Calculated properties

Compound & Space group & System & Functional & Remark & Result \\
\hline
Au8Sn & I4/mmm & Al substituting for Sn, 1 in 8 & WC & - & DOS within ~0.4 eV of E$_{F}$ 0.303 states/eV per atom \\
Sr4P2ClBr & P2/m & Ag substituting for Sr (next to 1 Br, 2 Cl and 3 P), 1 in 16 & r²SCAN+D3(BJ)-ATM & - & net spin magnetization integrated over the cell 1 μB; maximum spin magnetic moment on a single atom 0.154 μB \\
Y$_{4}$Sc$_{3}$InN$_{8}$ & R3m & neutral Cu interstitial, 48-atom cell, from the pure elements & DFT-HSE06 & doubtful: it includes the strain energy of another functional's geometry & formation energy 4.19 eV \\
Sc4ZrZn & P4/mmm & (110) surface, 4.5 Å film & vdW-DF-C09 & - & E$_{vac}$ − E$_{F}$ 2.60 eV \\
SiSTe & P$\bar{1}$ & Al-on-Si substitution, 1 in 12 & rev-vdW-DF2 & doubtful & net spin magnetization integrated over the cell 0.248 μB; maximum spin magnetic moment on a single atom 0.044 μB \\
Sr$_{3}$HfV$_{2}$O$_{9}$ & P$\bar{3}$m1 & neutral Sr-site vacancy (site 1 of 2), 30-atom cell, from the pure elements & DFT-HSE06 & doubtful: it includes the strain energy of another functional's geometry & formation energy 7.18 eV \\
Mn$_{2}$SSe$_{2}$ & R$\bar{3}$m & - & DFT (LDA) & - & bulk modulus B 56 GPa \\
Mg$_{4}$Y$_{5}$Ag & P4/mmm & neutral Mg-site vacancy (8-fold site), 40-atom cell, from the pure elements & DFT-PBEsol & - & formation energy 1.58 eV \\